According to DFT (r2SCAN), Dy2O2(CN2) (space group P-3m1) has a minimum C–N interatomic distance of 1.23 angstrom and a minimum Dy–O interatomic distance of 2.22 angstrom. At the DFT (r2SCAN) level, CsNbB2O6 (space group Pmn21) shows a minimum B–O interatomic distance of 1.35 angstrom, a minimum Nb–O interatomic distance of 1.79 angstrom and a minimum Cs–O interatomic distance of 3.12 angstrom. At the r2SCAN+rVV10 level, As8Te9 (space group R-3m) shows a closest As–As contact distance of 2.63 angstrom and a minimum As–Te interatomic distance of 2.82 angstrom. According to r2SCAN+rVV10, Sr2MnAs2 (space group Ibam) has a minimum Mn–As interatomic distance of 2.56 angstrom and a minimum Sr–As interatomic distance of 3.15 angstrom. At the DFT (r2SCAN) level, La2Al4O9 (space group Pbam) shows a minimum Al–O interatomic distance of 1.74 angstrom and a minimum La–O interatomic distance of 2.30 angstrom. According to r2SCAN+U, Dy2Co(SO4)2(TeO3)2 (space group P-1) has a minimum S–O interatomic distance of 1.47 angstrom, a minimum Te–O interatomic distance of 1.88 angstrom, a minimum Co–O interatomic distance of 2.06 angstrom and a minimum Dy–O interatomic distance of 2.25 angstrom. At the DFT (r2SCAN) level, Y3Pd20P6 (space group Fm-3m) shows a minimum Pd–P interatomic distance of 2.37 angstrom and a minimum Y–Pd interatomic distance of 2.84 angstrom. At the DFT (r2SCAN) level, BaSr2Ti2O7 (space group I4/mmm) shows a minimum Ti–O interatomic distance of 1.93 angstrom, a minimum Sr–O interatomic distance of 2.48 angstrom and a minimum Ba–O interatomic distance of 2.79 angstrom.